Crystal	Symmetry	Functional	Remark	Energy of mixing from BaAuSn and SrAuSn in the P63/mmc structure [meV/atom]
Sn4Au4SrBa3	C2/m	PET-MAD-S 1.6 (machine-learned potential)	doubtful: the cell and its end members may not have kept one structure	3.373